gas-phase dissociative electron attachment e⁻ + Ta(NtBu)(NEt2)3 → Ta(NtBu)(NEt2)2 + NEt2⁻ by ωB97M-V//ωB97X-D3(BJ) (remark: not checked against measurements) => thermodynamic threshold (T = 0 K) 3.32 eV
Br⁺ fragment ion production via e⁻ + TaClBr → TaCl + Br⁺ + 2e⁻ in the gas phase by B2GP-PLYP-D3(BJ)//ωB97X-D3(BJ) (remark: not checked against measurements; includes a large, rough spin-orbit shift; a ground state's spin is unsure; spin-contaminated) => thermodynamic threshold (T = 0 K) 16.19 eV
the gas-phase ion-pair formation e⁻ + PO2Br → POBr⁺ + O⁻ + e⁻ by CCSD(T)//ωB97X-D3(BJ) (remark: not checked against measurements) => thermodynamic threshold (T = 0 K) 14.15 eV
gas-phase dissociative electron attachment e⁻ + MoMe(CO)3 → Mo(CO)3 + CH3⁻ by PBE0-D3(BJ)//ωB97X-D3(BJ) (remark: not checked against measurements) => thermodynamic threshold (T = 0 K) 1.74 eV
gas-phase dissociative electron attachment e⁻ + TiCpH → TiH + Cp⁻ by CCSD(T)//ωB97X-D3(BJ) (remark: not checked against measurements) => thermodynamic threshold (T = 0 K) 2.88 eV
the gas-phase dissociative ionization e⁻ + NiCl2(NMe3) → NiCl(NMe3) + Cl⁺ + 2 e⁻ by ωB97M-V//ωB97X-D3(BJ) (remark: not checked against measurements; an electronic state is unsure) => thermodynamic threshold (T = 0 K) 16.35 eV
WHF + F⁻ channel of DEA to gaseous WHF2 by PBE0-D3(BJ)//ωB97X-D3(BJ) (remark: not checked against measurements; a ground state's spin is unsure) => thermodynamic threshold (T = 0 K) 2.53 eV
gas-phase ion-pair dissociation e⁻ + SnOCl2 → SnOCl⁺ (rearranged) + Cl⁻ + e⁻ by PBE0-D3(BJ)//ωB97X-D3(BJ) (remark: not checked against measurements) => thermodynamic threshold (T = 0 K) 7.96 eV
gas-phase ion-pair formation e⁻ + SiMe3(Me-amd) → SiMe2(Me-amd)⁺ + CH3⁻ + e⁻, Me-amd: N,N'-dimethylacetamidinato by r2SCAN-D4//ωB97X-D3(BJ) (remark: not checked against measurements) => thermodynamic threshold (T = 0 K) 7.51 eV
the gas-phase dissociative ionization e⁻ + GaCl(OH2) → GaCl⁺ + H2O + 2 e⁻ by B2GP-PLYP-D3(BJ)//ωB97X-D3(BJ) (remark: not checked against measurements) => thermodynamic threshold (T = 0 K) 10.13 eV
gas-phase dissociative ionization e⁻ + HfEtCl2 → HfCl2 + C2H5⁺ + 2 e⁻ by CCSD(T)//ωB97X-D3(BJ) (remark: not checked against measurements; spin-contaminated) => thermodynamic threshold (T = 0 K) 10.91 eV
gas-phase ion-pair formation e⁻ + ZrCp(OH) → Zr(OH)⁺ + Cp⁻ + e⁻ by ωB97M-V//ωB97X-D3(BJ) (remark: not checked against measurements) => thermodynamic threshold (T = 0 K) 8.91 eV